Computed values

Crystal & Symmetry & Case & Functional & Quadrupole splitting (Au) [mm/s] & Field gradient Vzz (Au) [×10²¹ V/m²] & Field gradient's asymmetry (Au) \\
\hline
MgAgAu$_{2}$ & I4/mmm, tetragonal & 197Au Mössbauer spectroscopy & DFT (r2SCAN) & 0.68 & 6.36 & 0.00 \\
Ag4Au4Te & I4/mmm & 197Au Mössbauer spectrum & DFT (r2SCAN) & 0.21 & 1.91 & 0.58 \\